How well do first-principles methods describe GdBN2 (R-3c)?

### Lattice constant a
| source | value | notes |
|---|---|---|
| PBE+U | 11.96 Å | calculated |
| lab | 11.932 Å | rhombohedral, X-ray diffraction |

### Density
| source | value | notes |
|---|---|---|
| r2SCAN+rVV10 | 7.16 g/cm³ | calculated |
| DFT-r2SCAN | 7.09 g/cm³ | calculated |
| lab | 7.06 g/cm³ | rhombohedral, X-ray density, X-ray diffraction |

### Lattice constant c
| source | value | notes |
|---|---|---|
| PBE+U | 6.799 Å | calculated |
| lab | 6.736 Å | rhombohedral, X-ray diffraction |